Simulation summary

compound, space group, case, functional, remark, result
"H/Si₀.₅Ge₀.₅(100)-(2×1) with two H per dimer, one on each atom", -, "C atom (in C2H5O2; bonded to H, 2 O and C) of reacted acetic acid (turned into C2H5O2 (with H from the slab, on Si)), coverage 0.82 per nm²", HSE06 ΔSCF on r2SCAN+rVV10 geometries, not checked against measurements; one random arrangement of the alloy; other products may be lower, chemical shift ΔEb of the carbon 1s binding energy relative to carbon bonded to 2 oxygen atoms and to carbon in AcOH vapour -2.83 eV
Si(100)-(2×1):H with one H per dimer atom, -, "etch step (*Si)2(*SiH)Si(OH) + H2O(g) → (*Si)(*SiH)Si(OH)2 + *SiH (H2O breaking the Si-Si back bond), 1.18 nm² cell", transition-state theory on RPBE//r2SCAN+rVV10, r2SCAN+rVV10 missed its lab check on barriers, "base-10 logarithm of the reaction rate in s⁻¹ per unoccupied site, starting from the gaseous reactant at 1 Torr and 25 °C -25.0; base-10 logarithm of the reaction rate in s⁻¹ per unoccupied site, starting from the gaseous reactant at 1 Torr and 250 °C -13.6; base-10 logarithm of the reaction rate in s⁻¹ per unoccupied site, starting from the gaseous reactant at 1 Torr and 600 °C -7.4"
ZnInGaO4, R3m, "S on O's site, on the 3a site with 1 Ga + 3 Zn neighbours at a mean 1.98 Å", HSE, an unsure finite-size correction; the host's gap may be too narrow, transition level (0/+6) above Ev 1.11 eV; transition level (0/+6) below Ec 1.93 eV
bcc W(100) slab with one Si adsorbate atom per surface supercell, -, 161 Å² surface cell, r²SCAN, the bare face reconstructs in this cell, average W–Si bond length between deposited atoms and the substrate 2.58 angstrom
gas-phase reaction Sn(OiPr)4 → SnH(OiPr)3 + Me2CO, -, -, r2SCAN-D4//PBE0-D3(BJ), not checked against measurements, one-step enthalpy of the transition state relative to the reactants at 298 K 160.2 kJ/mol
orthorhombic La₅Ni₂Al₃, #63, axes b < c < a, r²SCAN, -, a 14.284 angstrom; unit-cell parameter b 6.890 angstrom; unit cell dimension c 10.440 angstrom
amorphous HfO2 with 6.7 OH per nm², -, "C atom (in C5H9O2; bonded to 2 O and C) of reacted tBuCOOH (split into C5H9O2 (on Hf) and H (on O)), coverage 0.84 per nm²", PBEsol ΔSCF on r2SCAN+rVV10 geometries, "its lab check passed, but had no case like this; one small patch, and a learned potential made the glass; other products may be lower; less sure, as electrons probably drifted into a level that the hole pulls down", "EB(C 1s) (adsorbate-free surface E_vac = 0, calibrated to one experimental line) 292.65 eV"
[In(NO₃)(H₂O)₅]²⁺(aq) ⇌ [In(NO₃)(OH)(H₂O)₄]⁺(aq) + H⁺(aq), -, "ligand, in any protonation state: nitrate", ωB97M-V/SMD//B3LYP-D4 with 12 explicit outer waters plus a DLPNO-CCSD(T) correction found without them, the same calculation in ωB97M-V/SMD missed its lab check; the method's mean absolute error on like measurements is 1.9 log units, "dissociation constant (pKa, 25 °C) 1.5"
fluorine adatom on graphene, -, -, transition-state theory on r2SCAN+rVV10, this method missed its lab check on barriers, "rate constant k_hop(25 °C) per path, easiest direction 4.1e+08 s⁻¹; rate constant k_hop(100 °C) per path, easiest direction 4.2e+09 s⁻¹; rate constant k_hop(250 °C) per path, easiest direction 6.1e+10 s⁻¹; rate constant k_hop(400 °C) per path, easiest direction 2.7e+11 s⁻¹"
Co at the Σ11 (113)[11̄0] symmetric tilt grain boundary in fcc Rh, -, "substituting for Rh, 2.78 solute atoms per nm²", r2SCAN + Landauer transport, this method missed its lab check on pure metals' clean boundaries; what a magnetic solute adds depends strongly on the functional; may not be converged, specific resistance for spin-up electrons 0.566 fΩ m²; spin-down specific resistance 0.516 fΩ m²
reaction Mo((CH3)3CN)2(N(CH3)2)* → Mo((CH3)3CN)(N(CH3)2)* + (CH3)3CN* on Mo(321), -, -, rev-vdW-DF2, this method puts whole depositions too far uphill; a ligand is bound by another atom than usual, ΔrE for separately adsorbed species -0.87 eV
the reaction NH* + O* → OH* + N* on Ni/Si-terminated NiSi(010) (axes b < a < c), -, -, optB88-vdW//rev-vdW-DF2, not checked against measurements, ΔrE for separately adsorbed species 0.69 eV
reaction CNH* → CN* + H* on Al/Ni-terminated NiAl(110) precovered with 6.4 CN per nm², -, 0.94 nm² cell, optB88-vdW//rev-vdW-DF2, "the same calculation in rev-vdW-DF2 missed its lab check on clean surfaces' barriers; the layer rearranges into a higher form than its reference, and a lower one may exist", reaction barrier measured from the adsorbed reactant 1.55 eV; activation barrier for the back reaction starting from separately adsorbed products 1.32 eV; difference in gas-referenced transition-state energy between the covered and clean surfaces (covered − clean) 1.24 eV
monoclinic (P21/c) HfO2 with Ti on 37.5% of the cation sites, -, "stress-free, one quasi-random Hf20Ti12O64 cell", LDA, not checked against measurements, shortest axis of the pseudocubic unit cell 4.935 angstrom; second-longest pseudocubic lattice parameter 5.032 angstrom; longest pseudocubic lattice parameter 5.137 angstrom
the reaction CoCp(CO)2* → Co(cyclo[CCHCHCHCH])(CO)2* + H* on Si-terminated CoSi2(111) precovered with 16.1 Si per nm², -, 1.49 nm² cell, optB88-vdW//rev-vdW-DF2, "the same calculation in rev-vdW-DF2 missed its lab check on clean surfaces' barriers; the barrier may be too high, as the path starts above the reactants' lowest state; the barrier may be too low, as DFT didn't follow the whole path; it binds differently on the clean surface", difference in gas-referenced transition-state energy between the covered and clean surfaces (covered − clean) 0.30 eV
amorphous In-Zn oxide (In:Zn = 1:3), -, "O atom (bonded to 2 In and 2 Zn; 3.80 Å from the defect) at an O vacancy holding two H (charge +2; as one H on metal and a hydroxyl; the missing O was bonded to 1 In and 3 Zn; nearest metals Zn at 2.0 Å, Zn at 2.3 Å, Zn at 2.4 Å, In at 2.4 Å and Zn at 3.2 Å)", HSE06 on r2SCAN geometries, such values missed their lab check; a learned potential made the glass, ¹⁷O quadrupolar coupling constant C_Q -2.04 MHz
the reaction CHNH2* → NH2* + CH* on Mo/N-terminated β-Mo2N(001), -, -, RPBE//rev-vdW-DF2, not checked against measurements, ΔrE for separately adsorbed species -1.21 eV
amorphous In-Ga-Zn oxide (In:Ga:Zn = 1:1:2), -, "O atom (bonded to 1 In and 3 Zn at 1.85 to 2.24 Å), defect-free, quenched sample 1", r²SCAN, "such values missed their lab check; a learned potential made the glass; the sign means little, as η is near 1", ¹⁷O quadrupolar coupling constant C_Q -2.38 MHz; EFG tensor asymmetry 0.94
clean TiN(100) surface, -, "Zr atom (bonded to 4 N, and to N of the surface) of intact adsorbed Zr(NMe2)4, coverage 0.86 per nm²", r2SCAN ΔSCF on r2SCAN+rVV10 geometries, not checked against measurements; less sure for a transition metal in a compound, "core-level Zr 3d5/2 binding-energy shift (relative to Zr bonded to 4 N in gaseous Zr(NMe2)4, after adding the adsorbate-free surface's work function) -2.05 eV; initial-state part of the Zr 3d5/2 shift (relative to Zr bonded to 4 N in gaseous Zr(NMe2)4, after adding the adsorbate-free surface's work function) 0.81 eV; final-state (screening) part of the Zr 3d5/2 shift (relative to Zr bonded to 4 N in gaseous Zr(NMe2)4, after adding the adsorbate-free surface's work function) -2.86 eV"
Y_S in free-standing monolayer 2H-WS₂, -, -, HSE, not checked against measurements, formation energy when neutral (from hcp Y and α-S) 1.96 eV
cubic aluminum (Al), #225, helium interstitial at an intrinsic-type stacking fault with (111) fault plane, r2SCAN (VASP), -, "helium Bader net charge at the most energetically favourable site within the fault -0.2 e; minimum He–Al separation for the most stable site within the fault 2.010 angstrom; net atomic charge of He from Bader analysis, far from the fault -0.3 e; distance from He to its nearest Al neighbor in the bulk-like region far from the fault 2.201 angstrom; relaxation volume Ω_rel in the bulk-like region distant from the fault 12.7 Å3"
HfZrO4, Pc, "Al on Zr's site next to C on O's site, an ordered alloy, in its lowest form at each charge", HSE, not checked against measurements, relaxation volume in charge state 0 4.1 Å3
"tetragonal (P42/nmc) HfO₂ co-doped with La on 12.5% and Ge on 6.25% of the cation sites, with compensating vacancies on 3.12% of the O sites", -, "stress-free, one quasi-random Hf26La4Ge2O62 cell", GGA-PBEsol, "not checked against measurements; the tetragonal cell is distorted, and is tetragonal only on average", ε∞ (mean) 5.03
gas-phase ion-pair formation e⁻ + MoOCl(OMe) → MoO(OMe)⁺ + Cl⁻ + e⁻, -, -, PBE0-D3(BJ)//ωB97X-D3(BJ), not checked against measurements, thermodynamic threshold energy at 0 K 8.48 eV
β-silicon nitride, -, "vacancy–Si defect pair (V_N–Si_N), on the N site with 3 Si neighbours at a mean 1.74 Å and the N site with 3 Si neighbours at a mean 1.74 Å, net spin 1 μB at charge -1 and 0 μB at charge -2", r²SCAN, one charge is never the lowest (negative U); such energies were too low in their lab check, "vertical transition energy for radiative electron capture, initial charge state -1 1.23 eV; vertical electron photoionization energy of the defect in charge state -2 2.70 eV; Eem^vert (h⁺ capture, initial q = -2) 2.29 eV; vertical photoionization energy for hole emission from charge state -1 3.76 eV"
a-In–Ga–Zn–O with cation ratio In:Ga:Zn = 5:1:3, -, "In atom (bonded to 6 O at 2.07 to 2.41 Å), defect-free, quenched sample 4", r2SCAN with semicore states, "such values missed their lab check, which had only other elements; a learned potential made the glass", C_Q(¹¹⁵In) -180 MHz
SiHBr₃(a) → SiBr₃(a) + H(a) on the Si-terminated (112) face of the tetragonal polymorph of WSi₂, -, -, optB88-vdW//rev-vdW-DF2, the same calculation in rev-vdW-DF2 missed its lab check, reaction barrier measured from the adsorbed reactant 0.43 eV; transition-state energy relative to the gas-phase reactant -0.19 eV
amorphous In-Ga-Zn oxide (In:Ga:Zn = 3:2:1), -, "O atom (bonded to 2 In, 1 Ga and 1 Zn; 3.71 Å from the defect) at interstitial H (charge -1; as a hydroxyl; nearest metals Zn at 2.5 Å, Ga at 2.5 Å, In at 2.7 Å, In at 2.8 Å and Ga at 3.0 Å)", r²SCAN, "such values missed their lab check; a learned potential made the glass; metals trap two of the electrons, and in HSE06 such forms are almost never as stable as charge +1", ¹⁷O quadrupolar coupling constant C_Q -2.72 MHz; EFG tensor asymmetry 0.47
a-In–Ga–Zn–O with cation ratio In:Ga:Zn = 1:1:4, -, "O atom (bonded to 1 In and 3 Zn; 2.67 Å from the defect) at an O vacancy (charge +2; the missing O was bonded to 4 Zn; nearest metals Zn at 2.0 Å, Zn at 2.1 Å, Zn at 2.2 Å, Zn at 2.8 Å and Zn at 3.3 Å)", LAK on r2SCAN geometries, such values missed their lab check; a learned potential made the glass, ¹⁷O quadrupolar coupling constant C_Q -1.24 MHz
amorphous In-Ga-Zn oxide (In:Ga:Zn = 3:1:1), -, "O atom (bonded to 2 In, 1 Ga and 1 Zn; 3.55 Å from the defect) at an O vacancy (charge +2; the missing O was bonded to 2 In and 2 Zn; nearest metals Zn at 2.2 Å, Zn at 2.7 Å, In at 2.9 Å, Ga at 3.1 Å and Ga at 3.1 Å)", LAK on r2SCAN geometries, such values missed their lab check; a learned potential made the glass, ¹⁷O quadrupolar coupling constant C_Q -2.59 MHz
hafnon (hafnium orthosilicate), -, "H–Si defect pair (Hᵢ–Si_Hf), charge -1, C1 symmetry", r²SCAN, -, H–Si bond length at the defect 1.393 angstrom; net spin magnetic moment 0 μB
pristine ruthenium (0001) substrate, -, "C atom (bonded to O and Ru, and to 3 Ru of the surface; one of 2 alike) of intact adsorbed RuCpEt(CO)2, coverage 0.99 per nm²", r2SCAN ΔSCF on r2SCAN+rVV10 geometries, "not checked against measurements; at best metastable, as a reacted form is lower", "core-level C 1s binding-energy shift (relative to C bonded to O and Ru in gaseous RuCpEt(CO)2, after adding the adsorbate-free surface's work function) -2.32 eV; initial-state part of the C 1s shift (relative to C bonded to O and Ru in gaseous RuCpEt(CO)2, after adding the adsorbate-free surface's work function) 0.91 eV; final-state (screening) part of the C 1s shift (relative to C bonded to O and Ru in gaseous RuCpEt(CO)2, after adding the adsorbate-free surface's work function) -3.23 eV"